We ran r²SCAN on orthorhombic BaCu2Se2 and found that its 1D RMS atomic displacement (Cu, 0 K) is 5.5 pm, its 1D RMS atomic displacement (Cu, 300 K) is 13.3 pm, its 1D RMS atomic displacement (Se, 0 K) is 4.2 pm, its 1D RMS atomic displacement (Se, 300 K) is 9.4 pm, its 1D RMS atomic displacement (Ba, 0 K) is 3.9 pm and its 1D RMS atomic displacement (Ba, 300 K) is 9.9 pm. When ordered Mg0.125Zn0.875O (Cm) is calculated with r²SCAN, the 1D RMS atomic displacement (O, 0 K) is 5.4 pm, the 1D RMS atomic displacement (O, 300 K) is 8.1 pm, the 1D RMS atomic displacement (Mg, 0 K) is 5.0 pm, the 1D RMS atomic displacement (Mg, 300 K) is 7.9 pm, the 1D RMS atomic displacement (Zn, 0 K) is 4.2 pm and the 1D RMS atomic displacement (Zn, 300 K) is 8.4 pm.